DFT results

crystal; system; functional; remark; 0 K dissociation energy [eV]
gas-phase dissociation HfCpH⁺ → HfH⁺ + Cp; -; ωB97M-V//ωB97X-D3(BJ); "not checked against measurements; spin-contaminated"; 5.08
the gas-phase dissociation InH2(tBu)⁺ → InH(tBu)⁺ + H; -; ωB97M-V//ωB97X-D3(BJ); not checked against measurements; 1.45
gas-phase dissociation tBuCHO⁺ → (CH3)2CCHO⁺ + CH3; parent molecule: 2,2-dimethylpropanal; ωB97M-V//ωB97X-D3(BJ); not checked against measurements; 1.95
splitting of HCOOH⁺ in vacuum into neutral HCO and the OH cation; parent molecule: formic acid; ωB97M-V//ωB97X-D3(BJ); not checked against measurements; 6.48
gas-phase dissociation Ru(allyl)I(CO)2⁺ → Ru(allyl)(CO)2 + I⁺; -; ωB97M-V//ωB97X-D3(BJ); "not checked against measurements; includes a large, rough spin-orbit shift"; 4.52
gas-phase dissociation CH2=NH⁺ → H2CN⁺ (rearranged) + H; parent molecule: methanimine; ωB97M-V//ωB97X-D3(BJ); not checked against measurements; 1.27
unimolecular decomposition of the free NHBr cation to Br + NH⁺; -; ωB97M-V//ωB97X-D3(BJ); "not checked against measurements; a ground state's spin is unsure"; 5.37
unimolecular decomposition of the free AlH2 cation to H + AlH⁺; -; ωB97M-V//ωB97X-D3(BJ); not checked against measurements; 3.16
gas-phase release of a singly charged iodine cation from MnI(CO)⁺ to form Mn(CO); -; ωB97M-V//ωB97X-D3(BJ); "not checked against measurements; includes a large, rough spin-orbit shift; a ligand is only loosely held, with no true bond"; 5.88
loss of neutral SiH3 from gas-phase Rh(SiH3)⁻ to give Rh⁻; -; ωB97M-V//ωB97X-D3(BJ); "not checked against measurements; an atom's spin-orbit lowering may be too small"; 3.32
gas-phase dissociation Sn(CH2Ph)Cl3⁺ → Sn(CH2Ph)Cl2⁺ + Cl; -; ωB97M-V//ωB97X-D3(BJ); not checked against measurements; 2.59
gas-phase dissociation SiH3(OtBu)⁺ → SiH3⁺ + OtBu; -; ωB97M-V//ωB97X-D3(BJ); not checked against measurements; 3.25
unimolecular decomposition of the free TiF(NH3) cation to F + Ti(NH3)⁺; -; ωB97M-V//ωB97X-D3(BJ); not checked against measurements; 5.65
gas-phase dissociation Ge(CH2tBu)Cl3⁺ → Ge(CH2tBu)Cl2⁺ + Cl; -; ωB97M-V//ωB97X-D3(BJ); "not checked against measurements; the ion is at best metastable"; 1.37
the gas-phase dissociation Ga(NH2)2⁺ → Ga(NH2)⁺ + NH2; -; ωB97M-V//ωB97X-D3(BJ); not checked against measurements; 3.48
dissociation of gaseous HfCl3(OCH2CF3)⁻ into HfCl3⁻ and OCH2CF3; -; ωB97M-V//ωB97X-D3(BJ); not checked against measurements; 4.98
gas-phase dissociation Pd(O2CH)⁻ (rearranged) → Pd⁻ + O2CH; -; ωB97M-V//ωB97X-D3(BJ); not checked against measurements; 4.18
GeHFCl⁻ formation by gas-phase elimination of atomic Cl from GeHFCl2⁻; -; ωB97M-V//ωB97X-D3(BJ); not checked against measurements; 2.45
the gas-phase dissociation BCl3(PH3)⁺ (in loosely held pieces) → BCl3 + PH3⁺; -; ωB97M-V//ωB97X-D3(BJ); "not checked against measurements; DFT may falsely share the charge between the ion's pieces"; 0.59
gas-phase dissociation InMe2(CH2Ph)⁺ → InMe2⁺ + CH2Ph; -; ωB97M-V//ωB97X-D3(BJ); not checked against measurements; 1.10
the gas-phase dissociation V(OH)⁺ → V⁺ + OH; -; ωB97M-V//ωB97X-D3(BJ); not checked against measurements; 4.19
gas-phase dissociation SiEt3⁻ → SiEt2⁻ + C2H5; -; ωB97M-V//ωB97X-D3(BJ); not checked against measurements; 3.03
gas-phase dissociation InH3(OMe2)⁻ (in loosely held pieces) → InH2(OMe2) + H⁻; -; ωB97M-V//ωB97X-D3(BJ); not checked against measurements; 2.54
the gas-phase dissociation Ni(MeCp)2⁻ → Ni(MeCp)⁻ + MeCp; -; ωB97M-V//ωB97X-D3(BJ); "not checked against measurements; a ground state's spin is unsure"; 3.38